Formula  Symmetry  Method  Remark  Result
α-Ge3N4  -  r2SCAN  signs depend on the cell's orientation  electronic contribution to the Pockels coefficient r11 -0.29 pm/V; electronic contribution to the Pockels coefficient r13 0.29 pm/V; electronic contribution to the Pockels coefficient r51 0.29 pm/V; electronic contribution to the Pockels coefficient r33 -0.20 pm/V
mercury zinc selenide HgZn2Se3  Cc  r2SCAN and r2SCAN+rVV10  signs depend on the cell's orientation  electronic contribution to the Pockels coefficient r33 -4.45 pm/V; electronic contribution to the Pockels coefficient r21 -3.14 pm/V; electronic contribution to the Pockels coefficient r62 -3.16 pm/V; electronic contribution to the Pockels coefficient r23 2.23 pm/V; electronic contribution to the Pockels coefficient r11 3.26 pm/V; electronic contribution to the Pockels coefficient r51 2.19 pm/V
Se2 Sr1 Te1  Pmn2_1  r2SCAN and r2SCAN+rVV10  signs depend on the cell's orientation  electronic contribution to the Pockels coefficient r33 -6.60 pm/V; electronic contribution to the Pockels coefficient r13 -3.44 pm/V; electronic contribution to the Pockels coefficient r51 -4.37 pm/V; electronic contribution to the Pockels coefficient r23 0.02 pm/V; electronic contribution to the Pockels coefficient r42 0.01 pm/V
La1 P1 Se1 Sr1  R3m  r2SCAN and r2SCAN+rVV10  signs depend on the cell's orientation  electronic contribution to the Pockels coefficient r51 0.55 pm/V; electronic contribution to the Pockels coefficient r33 0.61 pm/V; electronic contribution to the Pockels coefficient r13 0.48 pm/V; electronic contribution to the Pockels coefficient r22 -0.51 pm/V
molybdenum oxide MoO3  Pc  r2SCAN and r2SCAN+rVV10  signs depend on the cell's orientation  electronic contribution to the Pockels coefficient r62 1.59 pm/V; electronic contribution to the Pockels coefficient r53 1.37 pm/V; electronic contribution to the Pockels coefficient r42 0.37 pm/V; electronic contribution to the Pockels coefficient r11 1.09 pm/V; electronic contribution to the Pockels coefficient r13 -0.43 pm/V; electronic contribution to the Pockels coefficient r33 1.23 pm/V
melilite-type Nd2Be2SiO7  -  r2SCAN  signs depend on the cell's orientation  electronic contribution to the Pockels coefficient r41 -0.18 pm/V; electronic contribution to the Pockels coefficient r63 -0.17 pm/V
As2 S5  Fdd2  r2SCAN and r2SCAN+rVV10  signs depend on the cell's orientation  electronic contribution to the Pockels coefficient r51 -2.01 pm/V; electronic contribution to the Pockels coefficient r13 -1.63 pm/V; electronic contribution to the Pockels coefficient r33 0.20 pm/V; electronic contribution to the Pockels coefficient r42 -0.01 pm/V; electronic contribution to the Pockels coefficient r23 -0.01 pm/V
KLaGeS4  P21  r2SCAN and r2SCAN+rVV10  signs depend on the cell's orientation  electronic contribution to the Pockels coefficient r22 -1.02 pm/V; electronic contribution to the Pockels coefficient r12 0.39 pm/V; electronic contribution to the Pockels coefficient r32 0.42 pm/V; electronic contribution to the Pockels coefficient r61 0.40 pm/V; electronic contribution to the Pockels coefficient r52 0.02 pm/V; electronic contribution to the Pockels coefficient r43 0.33 pm/V
Na2 O6 Si2 Zn1  Fdd2  r2SCAN  signs depend on the cell's orientation  electronic contribution to the Pockels coefficient r23 -0.02 pm/V; electronic contribution to the Pockels coefficient r13 0.10 pm/V; electronic contribution to the Pockels coefficient r42 -0.02 pm/V; electronic contribution to the Pockels coefficient r33 -0.12 pm/V; electronic contribution to the Pockels coefficient r51 0.10 pm/V
CdZn4Te4S  Imm2  r2SCAN and r2SCAN+rVV10  signs depend on the cell's orientation  electronic contribution to the Pockels coefficient r13 3.28 pm/V; electronic contribution to the Pockels coefficient r51 3.28 pm/V; electronic contribution to the Pockels coefficient r42 -3.04 pm/V; electronic contribution to the Pockels coefficient r23 -3.10 pm/V; electronic contribution to the Pockels coefficient r33 0.00 pm/V
ordered Cd0.8Zn0.2S  R3m  r2SCAN  signs depend on the cell's orientation  electronic contribution to the Pockels coefficient r33 -2.61 pm/V; electronic contribution to the Pockels coefficient r22 1.54 pm/V; electronic contribution to the Pockels coefficient r51 1.02 pm/V; electronic contribution to the Pockels coefficient r13 1.04 pm/V
indium sulfide In7S10  R32  r2SCAN and r2SCAN+rVV10  signs depend on the cell's orientation  electronic contribution to the Pockels coefficient r41 0.00 pm/V; electronic contribution to the Pockels coefficient r11 -0.65 pm/V